DFT results

## Pd at the Σ13 (431)[-111] symmetric tilt grain boundary in bcc Mo, one solute atom per 1.01 nm²
DFT (r2SCAN) results
remark: only its sign was checked against measurements
Rice-Wang change in the work of separation per solute atom (negative if embrittling) (solute at its most stable site on either fracture surface): -0.84 eV
change in the work of separation per area (solute at its most stable site on either fracture surface): -0.13 J/m²

## Co on the Si site at the coincidence interface between tetragonal WSi2(110) and Ti-terminated TiN(111), A = 0.71 nm² per solute, coincidence lattice of 4:9 surface meshes, azimuthal rotation 0.2°, TiN strained by 1.2% and 0.4%
DFT (PBEsol) results
remark: the same calculation in r2SCAN missed its lab check; an idealized interface, with no sites tried inside the TiN; the conductor would break within itself first
Rice-Wang change in the work of separation per solute atom (negative if embrittling) (solute on the TiN fracture surface): 1.36 eV

## W at the fcc Ir Σ9 (114)[1-10] symmetric tilt GB, area per solute atom of 1.25 nm²
DFT (PBEsol) results
remark: only its sign in r2SCAN was checked against measurements; the parted cell's thin grains changed as it relaxed
Rice-Wang change in the work of separation per solute atom (negative if embrittling) (solute at its most stable site on either fracture surface): 0.06 eV

## Mo at the coincidence interface of Ru(0001) with N-terminated WC-type TaN(0001), one solute atom per 1.01 nm², matched at 16:13 surface cells, rotated by 13.9°, TaN strained by 2.2% and 2.2%
DFT (PBEsol) results
remark: the same calculation in r2SCAN missed its lab check; an idealized interface, with no sites tried inside the TaN; the fracture surfaces are metastable
Rice-Wang change in the work of separation per solute atom (negative if embrittling) (solute on the TaN fracture surface): 0.29 eV

## interfacial Os in the Cu(111)/Si3N4(0001) coincidence interface (beta polymorph of Si3N4), A = 0.50 nm² per solute, coincidence lattice of 9:1 surface meshes, azimuthal rotation 0°, Si3N4 strained by -0.3% and -0.3%
DFT (PBEsol) results
remark: the same calculation in r2SCAN missed its lab check; an idealized interface, with no sites tried inside the Si3N4; the conductor would break within itself first; the fracture surfaces are metastable
Rice-Wang change in the work of separation per solute atom (negative if embrittling) (solute on the Cu fracture surface): 0.47 eV

## Fe at the coincidence boundary between Cu (111) and Ru (0001), solute coverage 1 atom per 0.72 nm², 13:12 coincidence cell, 16.1° rotation, Ru strained -2.7% and -2.7%
RPBE results
remark: the same calculation in r2SCAN missed its lab check; an idealized interface, with no sites tried inside the Ru; the conductor would break within itself first
Rice-Wang change in the work of separation per solute atom (negative if embrittling) (solute on the Cu fracture surface): 0.36 eV

## Pd in the Σ5 (001) twist grain boundary of FCC Rh, area per solute atom of 0.72 nm²
DFT (r2SCAN) results
remark: only its sign was checked against measurements
Rice-Wang change in the work of separation per solute atom (negative if embrittling) (solute at its most stable site on either fracture surface): -0.26 eV
change in the work of separation per area (solute at its most stable site on either fracture surface): -0.06 J/m²

## Ti at the Σ5 (210)[001] symmetric tilt grain boundary in bcc W, one solute atom per 0.90 nm²
RPBE results
remark: only its sign in r2SCAN was checked against measurements
Rice-Wang change in the work of separation per solute atom (negative if embrittling) (solute at its most stable site on either fracture surface): -0.63 eV

## substitutional Mg on the Al site at the coincidence-site interface of Al-terminated θ-CuAl2(001) and TiN(001), A = 0.72 nm² per solute, coincidence lattice of 1:4 surface meshes, azimuthal rotation 0°, TiN strained by 0.3% and 0.3%
DFT (PBEsol) results
remark: the same calculation in r2SCAN missed its lab check; an idealized interface, with no sites tried inside the TiN
Rice-Wang change in the work of separation per solute atom (negative if embrittling) (solute on the TiN fracture surface): 1.77 eV

## Mn substituting for Si at the coincidence interface of tetragonal MoSi2(110) with O-terminated α-quartz SiO2(0001), A = 1.59 nm² per solute, coincidence lattice of 9:7 surface meshes, azimuthal rotation 19°, SiO2 strained by 4.4% and 4%
RPBE results
remark: the same calculation in r2SCAN missed its lab check; an idealized interface, with no sites tried inside the SiO2; the partner has distorted; the fracture surfaces are metastable; a lower, rearranged form isn't counted; the conductor would break within itself first; the bare oxygen-rich face may have a lower form
Rice-Wang change in the work of separation per solute atom (negative if embrittling) (solute on the MoSi2 fracture surface): -0.18 eV

## Sn at the Ir(111)/3C-SiC(111) coincidence interface with Si-terminated SiC, A = 0.77 nm² per solute, coincidence lattice of 4:3 surface meshes, azimuthal rotation 30°, SiC strained by 1.9% and 1.9%
RPBE results
remark: the same calculation in r2SCAN missed its lab check; an idealized interface, with no sites tried inside the SiC; the conductor would break within itself first
Rice-Wang change in the work of separation per solute atom (negative if embrittling) (solute on the Ir fracture surface): -1.26 eV

## Ti substituting for Al at the coincidence interface of RuAl(110) with Ta-terminated WC-type TaN(0001), one solute atom per 1.51 nm², matched at 6:10 surface cells, rotated by 24.7°, TaN strained by 1.6% and -0.5%
DFT (r2SCAN) results
remark: this method missed its lab check; an idealized interface, with no sites tried inside the TaN; the host has moments that may be an artifact; the conductor would break within itself first
Rice-Wang change in the work of separation per solute atom (negative if embrittling) (solute on the RuAl fracture surface): -0.10 eV
change in the work of separation per area (solute on the RuAl fracture surface): -0.01 J/m²